Calculated properties

Q: What does DFT-r2SCAN give for orthorhombic ScRh4In3 intermetallic (Pmmm, no. 47) (-1.5% uniaxial strain along [010])?
A: The DOS near EF (about ±0.2 eV) is 0.265 states/eV per atom, the strain-induced change in total energy is 1.959 meV atom⁻¹ and the uniaxial stress σ (positive in tension) is -2.200 GPa.

Q: What does r²SCAN+D3(BJ) give for monoclinic titanium vanadium tin sulfide TiVSn2S8 (P2/m, no. 10) (-1% biaxial strain in the (001) plane)?
A: The cell volume per atom is 20.5 A^3/atom.

Q: What does DFT-PBEsol give for monoclinic barium palladium arsenide BaPd2As2 (C2/m, no. 12) (at 3 GPa) (remark: doubtful)?
A: The DOS near EF (about ±0.2 eV) is 0.479 states/eV per atom.

Q: What does PET-OMat-S (machine-learned potential) give for orthorhombic titanium niobium silicide Ti3NbSi2 (Cmme, no. 67)?
A: The Hill-averaged shear modulus GH is 92.45 GPa, the Young's modulus (Voigt–Reuss–Hill average) is 230.1 GPa, the maximum zone-centre phonon frequency ω_max of the modelled cell is 428.4 cm-1, the relative energy E_rel (reference: Fmm2 ordering) is 3.765 meV atom⁻¹, the Poisson's ratio (Voigt–Reuss–Hill average) is 0.244 and the vL (polycrystal) is 7.311 km s⁻¹.